With PBEsol + Boltzmann transport with electron-phonon scattering, we obtain for AlB2-type BaGa2 [P6/mmm] (remark: the same calculation in r2SCAN missed its lab check on Hall coefficients for a constant mean free path; so anisotropic that a polycrystal's value can lie far from the mean; the functionals disagree on the Hall coefficient's sign) an ordinary low-field Hall coefficient R$_{H}$ for B ∥ a at 295 K (negative for electrons) of -13.6 ×10⁻¹⁰ m³/C, a 295 K low-field ordinary Hall coefficient (B along c, electrons negative, holes positive) of 29.9 ×10⁻¹⁰ m³/C and a direction-averaged ordinary low-field Hall coefficient R$_{H}$ at 295 K (negative for electrons) of 0.920 ×10⁻¹⁰ m³/C.
With r2SCAN + Boltzmann transport with a constant relaxation time, we obtain for LuRh$_{3}$B$_{2}$ [P6/mmm] (r2SCAN structure) (remark: this method missed its lab check on Hall coefficients for a constant mean free path; may not be converged; so anisotropic that a polycrystal's value can lie far from the mean) an ordinary low-field Hall coefficient R$_{H}$ for B ∥ a at 295 K (negative for electrons) of 1.78 ×10⁻¹⁰ m³/C, a 295 K low-field ordinary Hall coefficient (B along c, electrons negative, holes positive) of 0.524 ×10⁻¹⁰ m³/C and a direction-averaged ordinary low-field Hall coefficient R$_{H}$ at 295 K (negative for electrons) of 1.36 ×10⁻¹⁰ m³/C.
Calculations on CrB-type ScSi [Cmcm] (r2SCAN structure, axes c < a < b) with HSE06 + Boltzmann transport with a constant mean free path (remark: the same calculation in r2SCAN missed its lab check; so anisotropic that a polycrystal's value can lie far from the mean) yield an ordinary low-field Hall coefficient R$_{H}$ for B ∥ a at 295 K (negative for electrons) of 0.208 ×10⁻¹⁰ m³/C, an ordinary R$_{H}$ at 295 K (H ∥ b, low-field limit, negative if electron-like) of 0.172 ×10⁻¹⁰ m³/C, a 295 K low-field ordinary Hall coefficient (B along c, electrons negative, holes positive) of 3.22 ×10⁻¹⁰ m³/C and a direction-averaged ordinary low-field Hall coefficient R$_{H}$ at 295 K (negative for electrons) of 1.20 ×10⁻¹⁰ m³/C.
Calculations on dhcp lanthanum (r2SCAN structure) with PBEsol + Boltzmann transport with a constant mean free path (remark: the same calculation in r2SCAN missed its lab check; the structure isn't fully relaxed; the lattice has imaginary phonons at 295 K in one or more functionals) yield an ordinary low-field Hall coefficient R$_{H}$ for B ∥ a at 295 K (negative for electrons) of -3.77 ×10⁻¹⁰ m³/C, a 295 K low-field ordinary Hall coefficient (B along c, electrons negative, holes positive) of -4.47 ×10⁻¹⁰ m³/C and a direction-averaged ordinary low-field Hall coefficient R$_{H}$ at 295 K (negative for electrons) of -4.01 ×10⁻¹⁰ m³/C.
With r2SCAN + Boltzmann transport with a constant mean free path, we obtain for YNiSi3 [Cmmm] (r2SCAN structure, axes a < c < b) (remark: this method missed its lab check; a component's sign depends on the scattering that is assumed; the bands' parts of the mean Hall coefficient nearly cancel, so unequal scattering could change even its sign; so anisotropic that a polycrystal's value can lie far from the mean) an ordinary low-field Hall coefficient R$_{H}$ for B ∥ a at 295 K (negative for electrons) of -0.807 ×10⁻¹⁰ m³/C, an ordinary R$_{H}$ at 295 K (H ∥ b, low-field limit, negative if electron-like) of 4.88 ×10⁻¹⁰ m³/C, a 295 K low-field ordinary Hall coefficient (B along c, electrons negative, holes positive) of -4.02 ×10⁻¹⁰ m³/C and a direction-averaged ordinary low-field Hall coefficient R$_{H}$ at 295 K (negative for electrons) of 0.018 ×10⁻¹⁰ m³/C.
Calculations on Mo$_{3}$S$_{3}$Br [R-3] (r2SCAN structure) with r2SCAN + Boltzmann transport with a constant mean free path (remark: this method missed its lab check; a component's sign depends on the scattering that is assumed; the bands' parts of the mean Hall coefficient nearly cancel, so unequal scattering could change even its sign) yield an ordinary low-field Hall coefficient R$_{H}$ for B ∥ a at 295 K (negative for electrons) of 2.42 ×10⁻¹⁰ m³/C, a 295 K low-field ordinary Hall coefficient (B along c, electrons negative, holes positive) of -0.615 ×10⁻¹⁰ m³/C and a direction-averaged ordinary low-field Hall coefficient R$_{H}$ at 295 K (negative for electrons) of 1.41 ×10⁻¹⁰ m³/C.
Calculations on 1T-platinum ditelluride with r2SCAN + Boltzmann transport with electron-phonon scattering (remark: this method missed its lab check on Hall coefficients for a constant mean free path; without dispersion, so weakly bound layers or chains may lie too far apart) yield an ordinary low-field Hall coefficient R$_{H}$ for B ∥ a at 295 K (negative for electrons) of -6.62 ×10⁻¹⁰ m³/C, a 295 K low-field ordinary Hall coefficient (B along c, electrons negative, holes positive) of -6.17 ×10⁻¹⁰ m³/C, a direction-averaged ordinary low-field Hall coefficient R$_{H}$ at 295 K (negative for electrons) of -6.47 ×10⁻¹⁰ m³/C and a phonon-limited μ$_{H}$ at 295 K (from directional averages) of 20 cm² V⁻¹ s⁻¹.
With HSE06 + Boltzmann transport with a constant mean free path, we obtain for CoSb2 [Pnnm] (r2SCAN structure, axes c < a < b) (remark: the same calculation in r2SCAN missed its lab check; a component's sign depends on the scattering that is assumed; so anisotropic that a polycrystal's value can lie far from the mean) an ordinary low-field Hall coefficient R$_{H}$ for B ∥ a at 295 K (negative for electrons) of 1.71 ×10⁻¹⁰ m³/C, an ordinary R$_{H}$ at 295 K (H ∥ b, low-field limit, negative if electron-like) of 1.88 ×10⁻¹⁰ m³/C, a 295 K low-field ordinary Hall coefficient (B along c, electrons negative, holes positive) of 23.7 ×10⁻¹⁰ m³/C and a direction-averaged ordinary low-field Hall coefficient R$_{H}$ at 295 K (negative for electrons) of 9.11 ×10⁻¹⁰ m³/C.
Calculations on Cu$_{3}$Al [Pmmn] (axes a < c < b) with r2SCAN + Boltzmann transport with electron-phonon scattering (remark: this method missed its lab check on Hall coefficients for a constant mean free path) yield an ordinary low-field Hall coefficient R$_{H}$ for B ∥ a at 295 K (negative for electrons) of 1.77 ×10⁻¹⁰ m³/C, an ordinary R$_{H}$ at 295 K (H ∥ b, low-field limit, negative if electron-like) of -0.046 ×10⁻¹⁰ m³/C, a 295 K low-field ordinary Hall coefficient (B along c, electrons negative, holes positive) of 0.202 ×10⁻¹⁰ m³/C, a direction-averaged ordinary low-field Hall coefficient R$_{H}$ at 295 K (negative for electrons) of 0.643 ×10⁻¹⁰ m³/C and a phonon-limited μ$_{H}$ at 295 K (from directional averages) of 14 cm² V⁻¹ s⁻¹.
With HSE06 + Boltzmann transport with a constant relaxation time, we obtain for LuNiAl$_{2}$ [Cmcm] (r2SCAN structure, axes a < c < b) (remark: the same calculation in r2SCAN missed its lab check on Hall coefficients for a constant mean free path; a component's sign depends on the scattering that is assumed; so anisotropic that a polycrystal's value can lie far from the mean) an ordinary low-field Hall coefficient R$_{H}$ for B ∥ a at 295 K (negative for electrons) of -0.311 ×10⁻¹⁰ m³/C, an ordinary R$_{H}$ at 295 K (H ∥ b, low-field limit, negative if electron-like) of 2.32 ×10⁻¹⁰ m³/C, a 295 K low-field ordinary Hall coefficient (B along c, electrons negative, holes positive) of 3.04 ×10⁻¹⁰ m³/C and a direction-averaged ordinary low-field Hall coefficient R$_{H}$ at 295 K (negative for electrons) of 1.68 ×10⁻¹⁰ m³/C.
With PBEsol + Boltzmann transport with a constant relaxation time, we obtain for tungsten diarsenide [C2/m] (r2SCAN structure, axes b < c < a) (remark: the same calculation in r2SCAN missed its lab check on Hall coefficients for a constant mean free path; a component's sign depends on the scattering that is assumed; so anisotropic that a polycrystal's value can lie far from the mean) a direction-averaged ordinary low-field Hall coefficient R$_{H}$ at 295 K (negative for electrons) of -1.86 ×10⁻¹⁰ m³/C.
Calculations on Pt$_{3}$In$_{7}$ [Im-3m] (r2SCAN structure) with r2SCAN + SOC + Boltzmann transport with a constant relaxation time (remark: the same calculation in r2SCAN missed its lab check on Hall coefficients for a constant mean free path; the mean Hall coefficient's sign depends on the scattering that is assumed) yield a low-field Hall coefficient R$_{0}$ at T = 295 K of -0.630 ×10⁻¹⁰ m³/C.